First-principles data

PET-MAD-S 1.6 (machine-learned potential) run on BaAu₃Ge (P4/nmm) finished: cell volume per atom = 23.6 Å3/atom
r²SCAN+SOC run on TaNiSi (R3̄m), zinc at the silicon position, substitution level 1/8 finished: electronic DOS in a window of about ±0.4 eV centered on the Fermi energy = 0.537 states/eV per atom
PBEsol+SOC run on FePt2Ga (I4/mmm), (100) surface, 3.9 Å film finished: magnetization M = 0.88 μB per atom
HSE06 run on MoCoNi2Si5 (Imm2), (010) surface, 3.8 Å film finished: calculated Eg = 0.00 eV
r2SCAN run on Sc₆As₅Se (C2/m) finished: electronic DOS in a window of about ±0.4 eV centered on the Fermi energy = 0.199 states/eV per atom, Voigt–Reuss–Hill shear modulus = 63.32 GPa, Young's modulus (Voigt–Reuss–Hill average) = 154.3 GPa, Voigt-Reuss-Hill Poisson ratio ν_VRH = 0.219, speed of sound (longitudinal, polycrystalline) = 5.999 km s⁻¹, transverse acoustic velocity vT in polycrystalline form = 3.600 km s⁻¹
r2SCAN run on Y₂Sc₃InN₆ (P2/m), arsenic at the nitrogen position (next to 4 Sc and 2 Y), substitution level 1/12 finished: unit-cell edge length a = 5.861 Å, b = 3.359 Å, unit-cell edge length c = 8.203 Å, average bond length at the dopant site (6 nearest neighbors) = 2.544 Å, change in average atomic volume = 5.840 %
r2SCAN run on PtS (platinum(II) sulfide) (P4₂/mmc), tin at the sulfur position, substitution level 1/16 finished: unit-cell edge length a = 3.502 Å, unit-cell edge length c = 6.219 Å, average bond length at the dopant site (4 nearest neighbors) = 2.513 Å, change in average atomic volume = 2.128 %
HSE06 run on MgZr₃O (Pm3̄m), nitrogen at the oxygen position, substitution level 1/8 (remark: doubtful: it includes the strain energy of another functional's geometry) finished: substitution energy = 1.22 eV
PBEsol run on Fe₂PdNi₆ (C2/m) finished: formation energy = -0.04 eV atom⁻¹
r2SCAN run on B2 ScZn(110) surface, slab thickness = 4.7 Å finished: mean NN distance = 2.765 Å, film thickness measured between the outermost atomic centers = 2.349 Å, shortest interatomic distance d_min = 2.765 Å
HISS run on Pt₂ZnGa₂ (P3̄m1), silver at the platinum position, Ag doping level: 8.33% finished: electronic DOS in a window of about ±0.4 eV centered on the Fermi energy = 0.230 states/eV per atom
r2SCAN run on Mg₂LaPt₂(100) surface (I4/mmm), slab thickness = 6.1 Å finished: calculated Eg = 0.00 eV
LDA run on Y₃ScO₆ (R3̄), sulfur at the oxygen position (site 2 of 2), substitution level 1/24 (remark: doubtful: it includes the strain energy of another functional's geometry) finished: substitution energy = 3.41 eV
vdW-DF3-opt2 run on MgZrNi₂Bi₂(110) surface (I4̄2d), slab thickness = 8.7 Å (remark: doubtful: it includes the strain energy of another functional's geometry) finished: surface energy γ = 1.29 J/m^2
mBEEF run on Na2CdBr4 (Cmmm), neutral Na vacancy, 28-atom cell finished: total magnetization of the cell = 0.999 μ_B, largest local magnetic moment (spin contribution) = 0.078 μ_B
PET-OMat-S (machine-learned potential) run on Nb₆C₅N(101̄0) surface (P3̄1m), slab thickness = 13.8 Å finished: surface energy γ = 3.04 J/m^2
BEEF-vdW run on NiSe (nickel selenide) (P3̄m1), two-dimensional structure, 2-layer slab finished: electronic DOS in a window of about ±0.2 eV centered on the Fermi energy = 0.956 states/eV per atom
MS0 run on MgAu8Ga2 (C2/m) finished: calculated Eg = 0.00 eV
r2SCAN run on Cd₄HgTe₅ (I4̄m2) finished: unit-cell edge length a = 4.643 Å, unit-cell edge length c = 32.75 Å
r²SCAN+rVV10 run on Zr₃CoNi₂Al₃(101̄0) surface (P6̄2m), slab thickness = 5.9 Å finished: surface energy γ = 2.46 J/m^2
PET-OMat-S (machine-learned potential) run on Hf₂ZrSiC₄(112̄0) surface (P3m1), slab thickness = 8.7 Å finished: surface energy γ = 1.48 J/m^2
HSE06 run on Rh₂ZnGe(110) surface (Fm3̄m), slab thickness = 4.2 Å finished: electronic DOS in a window of about ±0.2 eV centered on the Fermi energy = 0.399 states/eV per atom
r2SCAN run on YAgSn, (10-10) film, about 8 Å thick, with Cd for the outermost Ag finished: calculated Eg = 0.00 eV
PBEsol run on La₃Co₂Sn₇ (P2/m), platinum at the cobalt position, substitution level 1/4 finished: unit-cell edge length a = 4.607 Å, b = 4.577 Å, unit-cell edge length c = 13.96 Å, average bond length at the dopant site (5 nearest neighbors) = 2.635 Å, change in average atomic volume = 1.527 %
rVV10 run on CaTlTeI (R3m), neutral I interstitial, 28-atom cell (remark: doubtful) finished: total magnetization of the cell = 0.250 μ_B, largest local magnetic moment (spin contribution) = 0.085 μ_B
rMS-RPBEl run on Mg₁₃Mn (C2/m) (remark: not the ground state; doubtful: it includes the strain energy of another functional's geometry) finished: formation energy = 0.05 eV atom⁻¹
PBEsol run on In₃GaAs₂Sb₂ (Pmm2), tellurium at the antimony position, substitution level 1/8 finished: substitution energy = -0.11 eV
r²SCAN+rVV10 run on NbNi₄Al₅(101) surface (P4/mmm), slab thickness = 8.4 Å finished: surface energy γ = 2.67 J/m^2
PBEsol run on La₂PdPtGa₄Al₈ (I4/mmm) finished: electronic DOS in a window of about ±0.4 eV centered on the Fermi energy = 0.222 states/eV per atom, alloy formation enthalpy from the P4/mmm parent compounds LaPdGa₂Al₄ and LaPtGa₂Al₄ = 1.408 meV per atom
r2SCAN run on NbMoN₂ (P6₃/mmc) finished: cell volume per atom = 10.4 Å3/atom
LDA run on Ba₂MgAl₃Ge₄ (P4̄m2), neutral germanium vacancy (site 3 of 3), vs. pure elements, 30 atoms/cell (remark: doubtful: it includes the strain energy of another functional's geometry) finished: defect formation enthalpy ΔHf = 2.13 eV
HISS run on AgCd2AlSe4 (I-42m), (100) surface, 15.0 Å film finished: EA = 4.79 eV